Calculated properties

crystal, space group, theory, result
Sr₂PdZn, Amm2, r2SCAN+rVV10, total magnetic moment per atom 0.0 μB per atom
ordered In₀.₅Al₀.₅N, P3m1, r2SCAN+rVV10, atomic volume 13 Å³ per atom